Calculated properties

formula; symmetry; case; observed; theory; remark; result
Y2RuAl; P4/mmm; -; -; vdW-DF-cx; -; "density of states N(E) averaged over approximately EF ± 0.2 eV 0.532 states/eV per atom; average electron speed at the Fermi level 4.735 10⁵ m/s"
PbSn2ZnSe2S2; Cm; -; -; GGA-PBEsol; -; B0 35 GPa
W2Ru3Ag3; Amm2; using the W2Ru3Ir3 cell parameters; -; GGA-PBEsol; -; room-temperature resistivity 38 uOhm cm
AlB4N4P; R3m; +2.4% shear strain between [11-20] and [1-100]; -; mBEEF; -; density of states N(E) averaged over approximately EF ± 0.2 eV 0.013 states/eV per atom
ZnGa2GeN4; Pmm2; -; -; optPBE-vdW; -; formation enthalpy -0.4 eV per atom
AgCu7; Fm-3m; -; -; PET-OMat-S (machine-learned potential); -; B0 133 GPa
ScIn2GaN4; Pmm2; -; -; GGA-PBEsol; -; average volume per atom 11 Å3/atom
RbCd4P2As; R-3m; -; -; BEEF-vdW; -; "GH 19.66 GPa; polycrystalline Young's modulus (Hill) 49.80 GPa; elastic modulus C11 74.29 GPa; elastic modulus C12 28.87 GPa; elastic modulus C13 18.24 GPa; elastic modulus C33 49.83 GPa"
WCoNiSi3; Pmm2; -; -; SG4; -; average volume per atom 13 Å3/atom
Sr3PN; Cm; -; -; BLYP; doubtful: it includes the strain energy of another functional's geometry; alloy formation enthalpy from the C2/m parent compounds Sr3N2 and Sr3P2 81.24 meV/atom
CdZn6S7; R3m; -; -; MACE-MPA-0 (machine-learned potential); without LO-TO splitting; highest Γ-point phonon frequency 322 cm⁻¹
Zr2TaC3; Immm; -; -; GGA-PBEsol; -; "density of states N(E) averaged over approximately EF ± 0.2 eV 0.248 states/eV per atom; direction-averaged Drude plasma frequency 5.440 eV; product of resistivity and electron mean free path, averaged over directions 12.35 10⁻¹⁶ Ω m²"
Na4Be4AsP3; I4mm; -; -; r²SCAN; -; total (electronic + ionic) dielectric constant 12
PrAuSi; P63mc; -; -; GGA-PBEsol; -; "spin polarization near the Fermi level 94.44 %; maximum site-projected spin moment 1.937 μ_B"
Al4BP5; R3m; -; -; PET-OMAD-S (machine-learned potential); -; "elastic modulus C44 41.88 GPa; Poisson's ratio (Voigt–Reuss–Hill average) 0.281; Vickers hardness (empirical model) 6.999 GPa; longitudinal sound velocity vl (polycrystalline) 7.900 km s⁻¹; isotropic aggregate VS 4.363 km s⁻¹; Debye characteristic temperature from elastic data 545.7 K"
GaAl3BAs5; R3m; ε_biax = -1.5% in the (0001) plane; -; r²SCAN+D3(BJ)-ATM; -; "strain energy per atom 5.436 meV/atom; mean biaxial stress (tension positive) -2.849 GPa"
calcium titanate (CaTiO3); Imma; -; CaTiO3 (perovskite, Pnma): density = 4 g/cm³ (approximate); r²SCAN; -; "unit-cell edge length a 5.422 Å; b-axis lattice constant 7.601 Å; c-axis length 5.431 Å; ρ 4.034 g/cm^3; average nearest-neighbour interatomic distance 2.025 Å; average nearest-neighbor distance around Ca (CN = 5) 2.412 Å"
In2AlNSb2; P3m1; under 2 GPa pressure; -; r²SCAN-L; -; density of states N(E) averaged over approximately EF ± 0.2 eV 0.174 states/eV per atom
Sn2Ge7Si3; P3m1; under +1.5% shear between [1-100] and [11-20]; -; GGA-PBEsol; -; lowest ω_opt(Γ) (< 0 if imaginary) 34.70 cm⁻¹
Cs2KZrOH5; I4mm; ε_[100] = -1%, uniaxial; -; DD-RSH-CAM+SOC; -; calculated band gap Eg 4.7 eV
La3NOS2; C2/m; under +1.5% shear between [100] and [010]; -; PBE0; -; calculated band gap Eg 3.6 eV
CaY2TiO6; R3; -; -; GGA-PBEsol; doubtful; hole eff. mass (directional harmonic avg.) 2.366 m_e
SrSnSe2; Cm; -; -; r²SCAN; -; CBM effective mass 0.23 m_e
HfTaNbC2; C2; -; -; PET-OMAD-S (machine-learned potential); -; average volume per atom 13 Å3/atom